Simulation summary

As1 Br1 Cl2 Mn3 (Pm, no. 6) / DFT-PBEsol / magnetic moment per atom 2.06 μB per atom